{"compound": "MgLaPd2Ga", "space_group": "I-4m2, No. 119", "system": "Pb(Ga) center, 1 out of 5", "method": "r2SCAN", "density of states within about 0.4 eV of the Fermi level [states/eV per atom]": 0.571}
{"compound": "NpCuPO", "space_group": "P4/nmm", "method": "PBEsol", "net magnetic moment [μB/atom]": 0.76}
{"compound": "HfSSe", "space_group": "Cm, No. 8", "system": "two-dimensional structure, layer number N = 1", "method": "vdW-DF3-opt2", "electron affinity [eV]": 5.21}
{"compound": "SrLiAgO2", "space_group": "P-4m2", "method": "r2SCAN", "hole mass (harmonic mean over directions) [m_e]": 0.899}
{"compound": "ScHfSb", "space_group": "P4/nmm", "system": "W substituting for Sc, 1 in 8", "method": "PET-OMAD-S (machine-learned potential)", "substitution energy [eV]": 3.38}
{"compound": "Zr3MoC2N2", "space_group": "P1, No. 1", "system": "v(C)⁰ center (next to 1 Mo and 5 Zr), cell size N_atoms = 32", "method": "HSE06", "density of states within about 0.4 eV of the Fermi level [states/eV per atom]": 0.276}
{"compound": "AuAl8 (001) surface", "space_group": "I4/mmm, No. 139", "system": "thickness t = 8.0 Å", "method": "r2SCAN", "mean distance to the nearest neighbour [Å]": 2.762, "distance between the film's outermost nuclei [Å]": 6.179, "shortest distance between two atoms [Å]": 2.682}
{"compound": "Ti4FeNi", "space_group": "Cmmm, No. 65", "method": "PBEsol", "computed band gap [eV]": 0.00}